DFT results

r²SCAN+rVV10 gives Ta2Te3 in C2/m a square root of the per-axis mean-square displacement (MSD) of Ta at 0 K of 0.031 Å and a square root of the per-axis mean-square displacement (MSD) of Te at 0 K of 0.036 Å. HSE06 + SOC gives electrons in Ca2(PO4)Cl in Pbcm a (S²σ/τ)_max at T = 300 K of 2.9 ×10¹⁰ W/(m K² s), a (S²σ/τ)_max at T = 600 K of 8.0 ×10¹⁰ W/(m K² s) and a (S²σ/τ)_max at T = 900 K of 14 ×10¹⁰ W/(m K² s). r²SCAN + SOC gives SrSnP in P4/nmm (remark: The undoped crystal's own electrons and holes change the coefficient by 10 μV/K or more up to 10²¹ per cm³ at 300 K, up to 10²¹ at 600 K and up to 10²¹ at 900 K, and the second set's often at heavier doping and lower temperature too. Those values, of which some even have their sign reversed, hang on the overlap, and on giving electrons and holes the same relaxation time. r2SCAN can close a real gap. HSE06 gives these bands no gap) a ratio of a-axis electrical conductivity to relaxation time at 300 K without doping of 470 ×10¹⁸ per Ω m s, a ratio of a-axis electrical conductivity to relaxation time at 600 K without doping of 470 ×10¹⁸ per Ω m s, a ratio of a-axis electrical conductivity to relaxation time at 900 K without doping of 470 ×10¹⁸ per Ω m s, an intrinsic c-axis conductivity per unit relaxation time (σ_c/τ) at T = 300 K of 70 ×10¹⁸ per Ω m s, an intrinsic c-axis conductivity per unit relaxation time (σ_c/τ) at T = 600 K of 69 ×10¹⁸ per Ω m s and an intrinsic c-axis conductivity per unit relaxation time (σ_c/τ) at T = 900 K of 68 ×10¹⁸ per Ω m s. r²SCAN predicts that NaPO3NH3 in P63 has an ordinary index of refraction n_o (E ⊥ c) of 1.564 and a refractive index n_c (E ∥ c) of 1.530. r²SCAN gives Cu2CdSnSeS3 in Cm (at 300 K) a phonon frequency at which cumulative κ_lat reaches 50% of the total of 30 cm^-1 and a phonon frequency at which cumulative κ_lat reaches 90% of the total of 57 cm^-1. r²SCAN gives Bi2WO6 in C2/m a calculated minimum direct band gap with spin-orbit coupling of 2.56 eV. HSE06 predicts that Ag(C8H6ON4S)(PF6) in Cm has an ε_∞ of 2.86, a refr. index of 1.69, a birefringence magnitude of 0.159, a reflectivity below the band gap of 0.066 and an electronic polarizability α_e of 26.9 Å³ per formula unit. HSE06 + SOC gives holes in Ba2LaNbO6 in C2/m a Seebeck coefficient S at T = 300 K and doping concentration 1e+18 cm⁻³ of 756 μV K⁻¹, a Seebeck coefficient S at T = 300 K and doping concentration 1e+19 cm⁻³ of 558 μV K⁻¹, a Seebeck coefficient S at T = 300 K and doping concentration 1e+20 cm⁻³ of 360 μV K⁻¹ and a Seebeck coefficient S at T = 300 K and doping concentration 1e+21 cm⁻³ of 166 μV K⁻¹. r²SCAN gives BaTaF7 in P21/m a highest phonon frequency ω_max of 657 cm^-1, an ω_LO,max at Γ of 657 cm^-1, a first moment of the normalized phonon density of states of 277 cm^-1, a Debye temperature from the first moment of the phonon density of states of 531 K, a largest phonon band gap of 54 cm^-1 and a zero-point energy (ZPE) of 51.5 meV atom⁻¹. r²SCAN gives CaSbF5 in Cc (remark: signs depend on the cell's orientation) an electrooptic constant r21 of -0.37 pm/V, an electrooptic constant r51 of -0.36 pm/V, an electrooptic constant r31 of -0.05 pm/V and an electrooptic constant r13 of -0.04 pm/V. r²SCAN predicts that FeAl6 in Cmcm has a ⟨v_F²⟩^(1/2) of 0.41 ×10⁶ m/s, a logarithmic average phonon frequency ω_log of 23 meV, an Allen–Dynes root-mean-square phonon frequency ω_2 of 30 meV, an electron-phonon coupling constant λ times mean square phonon energy of 400 meV², a λ-weighted median phonon energy of 26 meV and a highest phonon energy ħω_max of 58 meV. r²SCAN predicts that BaCr2S4 in Pmmn (T = 600 K) has a median free path of the heat carriers of 11 nm, a median group velocity v_g of the heat carriers of 2.8 km s⁻¹ and a median lifetime of the phonons responsible for heat conduction of 4.4 ps. HSE06 + SOC gives holes in CaBi2Ta2O9 in Cmc21 a Seebeck coefficient S at T = 900 K and doping concentration 1e+18 cm⁻³ of 843 μV K⁻¹, a Seebeck coefficient S at T = 900 K and doping concentration 1e+19 cm⁻³ of 645 μV K⁻¹, a Seebeck coefficient S at T = 900 K and doping concentration 1e+20 cm⁻³ of 447 μV K⁻¹ and a Seebeck coefficient S at T = 900 K and doping concentration 1e+21 cm⁻³ of 249 μV K⁻¹. HSE06 + SOC gives holes in HfO2 in Pbca a (S²σ/τ)_max at T = 300 K of 14 ×10¹⁰ W/(m K² s), a (S²σ/τ)_max at T = 600 K of 25 ×10¹⁰ W/(m K² s) and a (S²σ/τ)_max at T = 900 K of 35 ×10¹⁰ W/(m K² s). r²SCAN+rVV10 predicts that CdS in Pmmn (T = 300 K) has a median heat-carrier speed in the most thermally conductive direction of 1.2 km s⁻¹ and a median τ_ph (heat carriers, highest-κ direction) of 17 ps. r²SCAN gives AgZn2AlS4 in I-42m a static dielectric constant of 8.3.